{"formula": "BeCdGe2As4", "sg": "I-4", "xc": "DFT (LDA)", "remark": "doubtful: it includes the strain energy of another functional's geometry", "enthalpy of mixing ΔH_mix from the I-42d end members CdGeAs2 and BeGeAs2 [meV atom⁻¹]": 26.18}